AlZn₂Pd₅ (No. 139) by r2SCAN meta-GGA -> CIELAB lightness L* 83, a* value -1, b* (CIELAB color) 6, CIELAB chroma 6
InBiF₆ (No. 148) by HSE06 hybrid DFT -> theoretical band gap 5.74 eV
InSc₈S₄ (No. 87) by r2SCAN meta-GGA -> single-crystal elastic constant C16 15.8 GPa
Mg3CrAu12 (P4/mmm) by r2SCAN meta-GGA -> d ln M/d ln V 0.07, bulk modulus 129 GPa